First-principles data

Formula; Symmetry; Functional; Remark; Mixing energy relative to GeSi₂N₄ and HfSi₂N₄ in the Pm structure [meV atom⁻¹]
monoclinic GeHfN₈Si₄; Pm; MACE-MPA-0+D3(BJ) (machine-learned potential); doubtful: the cell and its end members may not have kept one structure; 20.98